According to PBE+U, rhombohedral barium scandium nickel oxide (Ba$_3$ScNiO$_6$) [R$\bar{3}$c, no. 167] has an enthalpy of formation of -2.8 eV per atom. At the DFT (PBE) level, trigonal Mn$_5$MgS$_3$Se$_3$ [P3m1, no. 156] shows a mean atomic volume of 24 Å^3/atom. According to optB86b-vdW+U, trigonal cadmium manganese selenide (CdMn$_3$Se$_4$) [P3m1, no. 156] ((0001)-plane biaxial strain: +0.8%) has a calculated bandgap energy of 0.7 eV. According to GFN1-xTB (tight binding), monoclinic GeSi$_2$N$_4$ [Pm, no. 6] (uniaxially strained by -2% along [010]) has a mean atomic volume of 12 Å^3/atom. According to PBE+U, LaYFe2O6 [Pmc21] has an enthalpy of formation of -2.9 eV per atom. According to PBE+D3(BJ), PbSiS4 [P-4m2] has a density of 4.301 g/cm^3, a mean nearest-neighbour distance of 2.344 Å, a cell length a of 3.587 Å, a lattice parameter c of 10.91 Å and an average nearest-neighbor distance at the 4-coordinate Pb site of 2.479 Å. According to SevenNet-0 (machine-learned potential), hexagonal titanium niobium indium carbide (TiNbInC) [P6$_3$mc, no. 186] (remark: without LO-TO splitting) has a highest optical phonon frequency at Γ of 539 1/cm. At the DFT (PBE) level, cubic Co$_3$Au intermetallic [Pm$\bar{3}$m, no. 221] (uniaxially strained by +3% along [111]) shows a magnetic moment of 1.3 μ_B/atom. At the revTPSS level, trigonal HfSi$_3$O$_8$ [P3m1, no. 156] (remark: doubtful: it includes the strain energy of another functional's geometry) shows an enthalpy of formation of -2.9 eV per atom. According to PET-OMat-S (machine-learned potential), hexagonal europium germanide (EuGe$_2$) [P6/mmm, no. 191] has a mean atomic volume of 24 Å^3/atom. At the r2SCAN+D3(BJ) level, monoclinic H$_4$SnN$_2$F$_2$ [C2/m, no. 12] (remark: doubtful) shows a hole conductivity effective mass (directional harmonic mean) of 0.981 m₀. According to MACE-MPA-0+D3(BJ) (machine-learned potential), Ga2AlSbAs2 [Imm2] has an isotropic shear modulus μ (Hill approximation) of 29.23 GPa, a Young's modulus (Voigt–Reuss–Hill average) of 76.38 GPa, a Poisson's ratio (Hill) of 0.307, a hardness (Vickers, empirical estimate) of 4.414 GPa, a polycrystalline longitudinal elastic wave velocity v$_l$ of 4.617 km s⁻¹ and a v$_t$ (polycrystal) of 2.439 km s⁻¹.